DFT results

Task: estimate the r2SCAN result for Mo$_{11}$Hf$_{3}$Y$_{68}$La$_{2}$O$_{144}$ [#2].
Answer: net magnetic moment μ 0.00 μ_B/atom

Q: What does r²SCAN+rVV10 give for Th$_{3}$As$_{4}$ [#220]?
A: The D$_{calc}$ is 9.47 g cm⁻³ and the atomization energy per atom is 6.04 eV/atom.

Q: What does r2SCAN give for wurtz-stannite CdLi$_{2}$GeO$_{4}$?
A: The calculated band gap is 3.06 eV.

Task: estimate the r²SCAN+rVV10 result for an Al$_{2}$ZnSeS$_{3}$(001) slab [#62].
Answer: surface energy 0.22 J m-2

Q: What does PBEsol give for Pd$_{3}$As$_{2}$Se$_{4}$ [#61]?
A: The modulus of rigidity is 33 GPa and the E is 90 GPa.

Task: estimate the r2SCAN result for Cu$_{2}$Mg$_{2}$S$_{3}$O$_{12}$ [#60].
Answer: atomic volume 12.3 Å3/atom

When AlAu (monoclinic B31, P21/m) is measured, the density is 10.7 g/cm³.
Q: What does LDA give for AlAu [#11]?
A: The D$_{calc}$ is 11.19 g cm⁻³, the E$_{hull}$ (compound itself excluded from the hull) is 55 meV/atom and the density of states at the Fermi energy is 0.23 per eV per atom.

Task: estimate the r2SCAN result for Al$_{2}$Pd$_{3}$La [#191].
Answer: calculated band gap 0.00 eV

Q: What does r²SCANh give for Ag15CuB16O32 [P1]?
A: The calculated band gap is 2.40 eV.

Q: What does r2SCAN give for PtPd$_{2}$Nb [#139]?
A: The atomic volume is 15.4 Å3/atom.

Task: estimate the HSE06 result for ordered CuGaGe$_{0.5}$Si$_{0.5}$S$_{4}$ [#1].
Answer: formation energy from the elements -0.64 eV/atom

Q: What does r2SCAN give for CoNi [P4/nmm]?
A: The formation energy from the elements is 0.00 eV/atom.

Q: What does r2SCAN give for Pt$_{7}$Tc$_{2}$ [#12]?
A: The formation energy from the elements is -0.13 eV/atom.

Q: What does the study of a defect in DD-RSH-CAM (with r²SCAN+rVV10's lattice and size correction) give for the H interstitial (H$_{\mathrm{i}}$) in bismuth indate (BiInO$_{3}$) [#62]?
A: The DD-RSH-CAM donor level of H$_{i}$ below the conduction band minimum is 0.99 eV, the DD-RSH-CAM acceptor ionisation energy of the defect, measured from the valence band edge is 3.23 eV, the DD-RSH-CAM energy separation between the deepest defect level and the nearer of the VBM and CBM is 0.99 eV and the E$_{f}$(H_i⁺) at the VBM (DD-RSH-CAM, relative to H$_{2}$ gas) is -1.94 eV.

Q: What does HSE06 give for Ga$_{2}$BeP$_{2}$Se [#31]?
A: The calculated smallest direct band-gap energy E$_{g}$,dir is 2.38 eV and the D$_{calc}$ is 4.14 g cm⁻³.

Task: estimate the r²SCAN+rVV10 result for SnInSbTe [#160].
Answer: D$_{calc}$ 6.89 g cm⁻³, E$_{hull}$ (compound itself excluded from the hull) 58 meV/atom, atomization energy per atom 3.04 eV/atom and density of states at the Fermi energy 0.38 per eV per atom